Formula, Symmetry, Method, Formation energy [eV/atom]
intermetallic MnPt2Al4, R-3m, DFT-r2SCAN, -0.89
intermetallic ScNiZn2, F-43m, DFT-r2SCAN, -0.33
barium silver uranium sulfide Ba2Ag3US6, C2/m, r2SCAN+rVV10, -1.34
iron gallium germanide Fe14GaGe, Cmmm, DFT-r2SCAN, -0.04